DFT results

| crystal | symmetry | case | theory | remark | result |
|---|---|---|---|---|---|
| Sc3Si5 | P-62m | - | r2SCAN with the coupling to phonons | - | γ (r2SCAN) 12.19 mJ/(mol K²) |
| tetragonal K2CoV2O7 | P-42_1m, No. 113 | - | r2SCAN+U | the magnetic order is undecided | net magnetization 0.25 Bohr magnetons per atom |
| full-Heusler Fe2TiGe | Fm-3m | temperature: 300 | Boltzmann equation in r2SCAN+rVV10 | - | average lattice thermal conductivity at room temperature (r2SCAN+rVV10) 46.4 W/m-K; lowest directional κ_L at room temperature (r2SCAN, phonon BTE) 46.36 W/m-K; κ_L anisotropy (max/min) at room temperature from the r²SCAN phonon BTE 1.00; r2SCAN BTE mode-averaged phonon linewidth normalized by frequency at room temperature 0.17 %; proportion of κ_L due to wave-like phonon tunnelling at room temperature (Boltzmann equation, r2SCAN) 0.44 % |
| monoclinic YTa2NbO6 | Cm, No. 8 | - | HSE06 | - | computed minimum direct band gap 0.68 eV; bandgap calculated with spin–orbit coupling (SOC) 0.62 eV |
| YSc3O6 | Ia-3 | temperature: 300, mass of: Y, mass: 45.0 | Boltzmann equation in r2SCAN, with Y's mass set to 45 | - | Tr(κ_ph)/3 at room temperature from the phonon Boltzmann equation at the r2SCAN level, with one atomic species assigned a different mass 9.80 W/m-K; phonon thermal conductivity κ_ph in the highest-κ direction at room temperature, from the Boltzmann equation with r2SCAN and a modified mass for one element 9.80 W/m-K; smallest principal component of the lattice thermal conductivity tensor at room temperature from the Boltzmann transport equation with r²SCAN and a modified mass for one element 9.80 W/m-K; lattice thermal conductivity anisotropy κ_max/κ_min at room temperature with one element's mass changed (BTE, r2SCAN) 1.00; direction-averaged κ_L at room temperature without isotope scattering (r2SCAN phonon BTE, modified atomic mass for one element) 9.83 W/m-K; r²SCAN BTE mode-averaged phonon linewidth normalized by frequency at room temperature with mass substitution on one element 1.50 % |
| (01-12)-oriented trigonal KPrSnTe3 surface | P3m1, No. 156 | - | r2SCAN+rVV10 | - | E_surf 0.39 J/m2 |
| tetragonal FeCo5Ga4 | P4/mmm, No. 123 | - | r2SCAN | - | net magnetization 0.50 Bohr magnetons per atom |
| monoclinic Be2B2O5 | C2, No. 5 | - | r2SCAN | - | modulus of rigidity (G) 150 GPa; elastic modulus (E) 360 GPa |
| hexagonal Sc2SbTe | P6_3/mmc, No. 194 | - | r2SCAN+rVV10 | - | K_0 72 GPa |
| tetragonal Pb4Lu2O7 | P-42m, No. 111 | - | a search for other structures (r2SCAN, from learned potentials' guesses) | - | ΔE from this crystal to the lowest-energy alternative found by structure search -71 meV atom⁻¹ |
| triclinic YScTe2Se2 | P-1, No. 2 | temperature: 600, bands: hse06, carriers: electrons, doping: 19 | perturbation theory (r2SCAN) | - | optical dielectric constant (AMSET input) 17.3 |
| orthorhombic Mg3In2GaAs3Se3 | Pmm2, No. 25 | - | the study of doping limits (r2SCAN, against HSE06's band edges) | - | p-type doping limit relative to the valence band maximum -0.16 eV; upper limit of the Fermi level under n-type doping, measured down from the CBM -0.42 eV |